According to r2SCAN+rVV10, the reaction Si-O + CH3OH → Si-OCH3 + H-O of one molecule with one Si-O bond in vitreous Si2N2O (site selected as typical, Si–O distance 1.61 Å, first shell of 3 O and 1 N for the attacked Si and 2 Si for the leaving O, Si–O–Si = 114°) (remark: barely checked against measurements; a learned potential made the glass; probably about 0.2 eV too low, to judge by coupled cluster on molecules; the attacked bond doesn't fully break) has an energy of the activated complex relative to the free gas and the bare glass of 3.57 eV and a barrier to reaction from the molecule's energetically most favourable state beside the bond of 2.09 eV.

At the r2SCAN+rVV10 level, the reaction Si-O + H2 → Si-H + H-O of one molecule with one Si-O bond in low-density SiO2 glass (single typical site: bond length 1.61 Å, Si under attack with 4 O neighbors, departing O with 2 Si neighbors and a bond angle of 146°) (remark: barely checked against measurements; the glass is a bond-switching model; probably about 0.2 eV too low, to judge by coupled cluster on molecules; the attacked bond doesn't fully break) shows an energy of the activated complex relative to the free gas and the bare glass of 2.52 eV and a barrier to reaction from the molecule's energetically most favourable state beside the bond of 2.62 eV.